First-principles data

## LiCl (lithium chloride) in Pnma, orthorhombic
r²SCAN results
58.4 nm reflectivity calculated with time-dependent DFT: 5.1 %
30.4 nm reflectivity calculated with time-dependent DFT: 0.16 %
attenuation length at a wavelength of 58.4 nm from time-dependent DFT: 15.6 nm
attenuation length at a wavelength of 30.4 nm from time-dependent DFT: 524.4 nm
ratio of the absorption depth at 30.4 nm to that at 58.4 nm: 33.6

## Re3BeAlSi4 in I4mm, tetragonal
DFT-LDA results
58.4 nm reflectivity calculated with time-dependent DFT: 42.7 %
30.4 nm reflectivity calculated with time-dependent DFT: 0.33 %
attenuation length at a wavelength of 58.4 nm from time-dependent DFT: 11.1 nm
attenuation length at a wavelength of 30.4 nm from time-dependent DFT: 73.5 nm

## Ir2Pt7B in R3m
DFT-LDA results
58.4 nm reflectivity calculated with time-dependent DFT: 30.1 %
30.4 nm reflectivity calculated with time-dependent DFT: 3.18 %
attenuation length at a wavelength of 58.4 nm from time-dependent DFT: 3.9 nm
attenuation length at a wavelength of 30.4 nm from time-dependent DFT: 10.3 nm

## Li7PS2 in P3m1, trigonal
DFT-LDA results
58.4 nm reflectivity calculated with time-dependent DFT: 3.3 %
30.4 nm reflectivity calculated with time-dependent DFT: 0.06 %
attenuation length at a wavelength of 58.4 nm from time-dependent DFT: 41.3 nm
attenuation length at a wavelength of 30.4 nm from time-dependent DFT: 737.4 nm
ratio of the absorption depth at 30.4 nm to that at 58.4 nm: 17.8

## Cs3AlCl6 in Fm-3m, cubic
DFT-LDA results
58.4 nm reflectivity calculated with time-dependent DFT: 6.4 %
30.4 nm reflectivity calculated with time-dependent DFT: 0.30 %
attenuation length at a wavelength of 58.4 nm from time-dependent DFT: 12.7 nm
attenuation length at a wavelength of 30.4 nm from time-dependent DFT: 167.1 nm
ratio of the absorption depth at 30.4 nm to that at 58.4 nm: 13.2

## Re2Si in Pnma, orthorhombic
r²SCAN results
58.4 nm reflectivity calculated with time-dependent DFT: 46.1 %
30.4 nm reflectivity calculated with time-dependent DFT: 0.35 %
attenuation length at a wavelength of 58.4 nm from time-dependent DFT: 5.6 nm
attenuation length at a wavelength of 30.4 nm from time-dependent DFT: 46.1 nm

## rock-salt TiN in Fm-3m
DFT-LDA results
58.4 nm reflectivity calculated with time-dependent DFT: 20.4 %
30.4 nm reflectivity calculated with time-dependent DFT: 1.7 %
attenuation length at a wavelength of 58.4 nm from time-dependent DFT: 5.7 nm
attenuation length at a wavelength of 30.4 nm from time-dependent DFT: 10.3 nm

## NbTc2Si in Fm-3m, cubic
DFT-LDA results
58.4 nm reflectivity calculated with time-dependent DFT: 29.8 %
30.4 nm reflectivity calculated with time-dependent DFT: 1.28 %
attenuation length at a wavelength of 58.4 nm from time-dependent DFT: 7.2 nm
attenuation length at a wavelength of 30.4 nm from time-dependent DFT: 10.8 nm

## RuOsBeO in P3m1, trigonal
r²SCAN results
58.4 nm reflectivity calculated with time-dependent DFT: 33.4 %
30.4 nm reflectivity calculated with time-dependent DFT: 1.28 %
attenuation length at a wavelength of 58.4 nm from time-dependent DFT: 3.9 nm
attenuation length at a wavelength of 30.4 nm from time-dependent DFT: 20.3 nm

## Ru2Ir7C in P-6m2, hexagonal
r²SCAN results
58.4 nm reflectivity calculated with time-dependent DFT: 31.9 %
30.4 nm reflectivity calculated with time-dependent DFT: 2.46 %
attenuation length at a wavelength of 58.4 nm from time-dependent DFT: 3.6 nm
attenuation length at a wavelength of 30.4 nm from time-dependent DFT: 14.0 nm